## amorphous InGaZnO4 of low density (5.53 g/cm³), Zn atom (bonded to 4 O; 2.83 Å from the defect) at an O vacancy (charge +2; the missing O was bonded to 1 In, 1 Ga and 2 Zn; nearest metals Ga at 2.4 Å, In at 2.5 Å, Zn at 2.5 Å, Zn at 2.8 Å and Ga at 3.2 Å)
r2SCAN meta-GGA results
remark: not checked against measurements; a learned potential made the glass; without the cell's charged background, about 0.2 eV higher per unit of positive charge; with the core hole its sign may differ
Zn 1s binding energy shift in the initial-state approximation, relative to the Zn mean in the pristine film: 0.33 eV
ΔE_B(Zn 1s, initial state) with respect to the same site in the defect-free cell: 0.31 eV

## gas-phase reaction e + GaOI → GaO + I⁺ + 2e
r2SCAN-D4//ωB97X-D3(BJ) results
remark: not checked against measurements
thermochemical threshold E_th(0 K): 12.95 eV

## Cl substitution for Mo at the (103)[010] symmetric tilt GB in C11b-type MoSi2, one solute atom per 0.99 nm²
r2SCAN meta-GGA results
remark: not checked against measurements
minimum segregation energy over all sites, relative to a substitutional site in bulk MoSi2 (negative if bound): -0.96 eV

## lone magnesium atom on a free-standing one-layer 1T-HfSe2 membrane with one missing Se atom in the top face
RPBE on r2SCAN+rVV10 geometries results
remark: the same calculation in r2SCAN+rVV10 missed its lab check; may not be converged
E_TS − E_free atom for penetration through the sheet: 1.28 eV
transition-state energy of through-layer migration, adatom on the pristine layer as reference: 2.07 eV

## Cu2O(100) with bridging OH at an areal density of 5.6/nm², standing in for copper's native oxide, reaction O-H* + MoCl5 → O-MoCl4* + HCl at a full inhibitor layer of aniline (bound by aniline + OH* → C6H6N* + H2O; 4.2 per nm²), less one molecule per cell,, 1.43 nm² cell
optB88-vdW//r2SCAN+rVV10 results
remark: not checked against measurements; an unconfirmed saddle
ΔE_TS (vs. separated reactants): -0.50 eV
ΔE_TS = E_TS(with inhibitor) − E_TS(without inhibitor), best site on each surface: 1.23 eV

## Zn-Nb co-doped h-BN-like GaN (33.3% Zn, 16.7% Nb of cation sites), constrained to be planar, stress-free, one quasi-random Ga24Zn16Nb8N48 cell
HSE06 on r2SCAN+rVV10 geometries results
remark: not checked against measurements
energy above the wurtzite phase: 215.2 meV per formula unit

## gas-phase reaction e + TaCl2Br2 → TaCl2Br + Br⁺ + 2e
B2GP-PLYP-D3(BJ)//ωB97X-D3(BJ) results
remark: not checked against measurements; a ground state's spin is unsure
thermochemical threshold E_th(0 K): 15.60 eV

## the reaction Al(N(CH3)2)F* → AlF* + N(CH3)2* on Al/Co-terminated CoAl(110)
rev-vdW-DF2 results
d_TS(Al-N), breaking bond: 2.35 Å
absolute value of the transition-state imaginary frequency, frozen slab: 157 cm-1
Bader charge on the adsorbate in the transition state (net): 0.19 e
zero-point vibrational energy correction to the forward reaction barrier: -0.04 eV

## alpha-quartz silicon dioxide, tin-germanium pair (SnSi–GeSi), charge 0, atom: O with 1 Ge at 1.74 Å and 1 Sn at 1.92 Å, 1.7 Å from the defect
r2SCAN ΔSCF results
remark: such values missed their lab check
O 1s core-electron binding energy shift (ΔCEBE) relative to the pristine lattice: -0.64 eV
O 1s BE shift due to initial-state effects, relative to the perfect lattice: 0.33 eV
final-state contribution to the O 1s core-level shift relative to the perfect crystal: -0.97 eV

## clean (110)-oriented RuAl surface, C atom (bonded to H, 2 C and Co; one of 5 alike) of intact adsorbed CoCp(CO)2, coverage 1.00 per nm²
PBEsol ΔSCF on r2SCAN+rVV10 geometries results
remark: not checked against measurements
core-level C 1s binding-energy shift (relative to C bonded to H, 2 C and Co in gaseous CoCp(CO)2, after adding the adsorbate-free surface's work function): -1.55 eV

## solution-phase oxidation by HO2⁻ of the Ga–P linkage in Ga(OH)2(H2O)–PH2 (a cluster mimicking GaP, with water as solvent), 3 further explicit waters, etchant at 1 mol/L, multistep oxidation
ωB97M-V/SMD//B3LYP-D4 results
remark: this method missed its lab check; probably too high, as this functional overestimates saddles with a long O-O bond; includes the metal's uptake of water; the metal may hold too few waters
electronic energy of the first transition state relative to the separated reactants (P-O forms and O-O breaks): 0.7 kJ/mol

## BHOC(CF3)(CHC(CF3)(O))(ads) → BOC(CF3)(CHC(CF3)(O))(ads) + H(ads) on Rh(111)
rev-vdW-DF2 results
d_TS(B-H), breaking bond: 1.94 Å
absolute value of the transition-state imaginary frequency, frozen slab: 210 cm-1
Bader charge on the adsorbate in the transition state (net): -0.49 e